Calculated properties

With r2SCAN+rVV10, we obtain for AlBiSe3 [Cmc21] a volume per atom of 28.3 Å^3/atom.

Calculations on interstitial Rh in Sc3IrO6 [R-3] with the study of a defect (r2SCAN, against HSE06's band edges) yield a formation energy of the defect with the Fermi level at mid-gap, under growth conditions that favour it of 4.51 eV, an interstitial formation energy at mid-gap (elemental reference) of 4.33 eV and a formation energy of the defect on its preferred site (Fermi level at midgap, most favourable chemical potentials) of 4.51 eV.